Simulation summary

crystal; space group; functional; mean imaginary dielectric constant ε₂ due to interband transitions at wavelengths of 800 to 2500 nm
tetragonal Fe3Rh4Si; #139; r2SCAN; 28
Rh6Ga5Ge; Cmmm; r2SCAN; 21
orthorhombic La2PtRh; #38; r2SCAN; 24
monoclinic Ga3SiSr3; #12; r2SCAN; 20
tetragonal AgBa2Bi3Pt4; #115; r2SCAN+rVV10; 20
hexagonal NiPt; #187; r2SCAN; 48
Tb3Cu4Si4; Immm; r2SCAN; 19
orthorhombic C4OsSc3; #71; r2SCAN; 9.3